DFT results

r2SCAN+rVV10 with HSE06 band edges predicts that ZrB2 (0001) on top of ZnSe (111)A, coincidence cell 3 (remark: this method failed a lab check: a barrier's change between two metals on one substrate) has an electron injection barrier of 0.299 eV and a hole injection barrier of 2.04 eV.

r2SCAN+rVV10 with HSE06 band edges predicts that PtS2/In2Se3-oct bilayer (remark: this method failed a lab check: barrier for holes) has a valence band step from PtS2 to In2Se3-oct of 0.0132 eV.

HSE06+SOC gives the In0.1875Al0.6875Ga0.125N–GaN heterointerface on GaN(10−10) a conduction band step from In0.1875Al0.6875Ga0.125N to GaN of -0.178 eV, a calculated bandgap of In0.1875Al0.6875Ga0.125N of 3.73 eV and a calculated bandgap of GaN of 3.22 eV.

r2SCAN+rVV10 predicts that trigonal SiO2 (10-10) with an InNbO4 (010) overlayer has a d_min (film–substrate) of 1.69 angstrom.